Calculated properties

Calculations on the reaction MoO2F2* → MoO2F* + F* on Mo(110) precovered with 23.2 B per nm² (1.12 nm² cell) with rev-vdW-DF2 yield a length of the breaking Mo-F bond in the transition state of 1.95 angstrom, a ν‡ (magnitude of the imaginary frequency, fixed slab) of 81 cm⁻¹, a net QTAIM charge on the adsorbate in the transition state of -0.15 e and a ZPE correction to the forward barrier of -0.01 eV.
Calculations on the dissociation of adsorbed Mo(NH₃)F₆ into adsorbed Mo(NH₃)F₅ and F on Mo/N-terminated β-Mo₂N(001) with rev-vdW-DF2 (remark: the program warned about an electronic state) yield a length of the breaking Mo-F bond in the transition state of 2.62 angstrom, a ν‡ (magnitude of the imaginary frequency, fixed slab) of 107 cm⁻¹, a net QTAIM charge on the adsorbate in the transition state of -1.58 e and a ZPE correction to the forward barrier of -0.02 eV.